DFT results

Q: What does r2SCAN give for Ti substituting for Si at the coincidence interface of tetragonal WSi2(110) with Ti-terminated TiN(111) (solute at the most compressed of the Si sites, 0.71 nm² of interface per solute, matching 4:9 surface unit cells, rotated 0.2°, TiN at 1.2% and 0.4% strain) (remark: not checked against measurements; an idealized interface, with no sites tried inside the TiN)?
A: The segregation energy E_seg (zero: solute substituting in bulk WSi2, negative: bound) is 0.16 eV.